Calculated properties

Crystal  Space group  Method  Remark  Result
TlRhSnBr6  C2, no. 5  DFT-HSE06  -  theoretical smallest direct gap 2.08 eV
NiCrBO4  Pnma, no. 62  DFT-r2SCAN  the magnetic order is undecided  magnetization M 0.00 μB per atom
MgBeTe2  Pmc21, no. 26  r2SCAN+rVV10  -  theoretical smallest direct gap 2.75 eV
LuZr3  Pm-3m, no. 221  DFT-PBE  -  E_f 0.08 eV/atom